{"formula": "one adsorbed Ir atom at a B-type step (triangular microfacet) of Ir(111) with an alternating Ir–W step edge", "xc": "transition-state theory on r2SCAN+rVV10", "remark": "this method missed its lab check on barriers; the added element's arrangement is assumed", "k_terrace per path for hopping (T = 25 °C) [s⁻¹]": 1600, "k_terrace per path for hopping (T = 100 °C) [s⁻¹]": 110000, "k_terrace per path for hopping (T = 250 °C) [s⁻¹]": 1.5e+07, "k_terrace per path for hopping (T = 400 °C) [s⁻¹]": 2.2e+08}
{"formula": "single Rh adatom at an A-type step on Rh(111) with 50% Bi in the edge row, at every other site", "xc": "transition-state theory on r2SCAN+rVV10 with PBEsol's prefactor", "remark": "this method missed its lab check on barriers; the adatom is metastable, as it's lower once it enters or rearranges the surface; the slab's magnetism may be an artefact; the added element's arrangement is assumed", "k_terrace per path for hopping (T = 25 °C) [s⁻¹]": 1.7e+10, "k_terrace per path for hopping (T = 100 °C) [s⁻¹]": 4.4e+10}
{"formula": "single Cu adatom at a close-packed step on Cu(100) with Ti in every other edge site", "xc": "transition-state theory on r2SCAN+rVV10 with PBEsol's prefactor", "remark": "this method missed its lab check on barriers; the added element's arrangement is assumed", "k_terrace per path for hopping (T = 25 °C) [s⁻¹]": 35, "k_terrace per path for hopping (T = 100 °C) [s⁻¹]": 5700, "k_terrace per path for hopping (T = 250 °C) [s⁻¹]": 1.9e+06, "k_terrace per path for hopping (T = 400 °C) [s⁻¹]": 4.8e+07}
{"formula": "a single Ir adatom at a close-packed step of Mo(110)", "xc": "transition-state theory on RPBE with r2SCAN+rVV10's prefactor", "remark": "the same calculation in r2SCAN+rVV10 missed its lab check on barriers", "k_terrace per path for hopping (T = 25 °C) [s⁻¹]": 0.051, "k_terrace per path for hopping (T = 100 °C) [s⁻¹]": 25, "k_terrace per path for hopping (T = 250 °C) [s⁻¹]": 29000, "k_terrace per path for hopping (T = 400 °C) [s⁻¹]": 1.4e+06}
{"formula": "a single Rh adatom at a B step (with a triangular microfacet) of Ru(0001)", "xc": "transition-state theory on RPBE with PBEsol's prefactor", "remark": "the same calculation in r2SCAN+rVV10 missed its lab check on barriers", "k_terrace per path for hopping (T = 25 °C) [s⁻¹]": 140000, "k_terrace per path for hopping (T = 100 °C) [s⁻¹]": 4.3e+06, "k_terrace per path for hopping (T = 250 °C) [s⁻¹]": 2.1e+08, "k_terrace per path for hopping (T = 400 °C) [s⁻¹]": 1.9e+09}